DFT results

hydrogen-terminated Si(001)-2×1 surface, reaction H* + H* → H2(g) (recombinative desorption; both atoms leave one Ge atom) with both atoms from the first of two neighbouring top atoms that aren't dimerised (GeH-H and GeH-H), 2.36 nm² slab cell
functional: HSE06-D3(BJ)//r²SCAN+rVV10
remark: not checked against measurements
ΔE_rxn (separated products): 0.98 eV
ΔEr to the adsorbed product state, prior to desorption: 1.10 eV